Mn3ReGa4Si4 (I4mm) / SOGGA11 / energy of mixing from ReGaSi and MnGaSi in the P4/nmm structure 10.25 meV/atom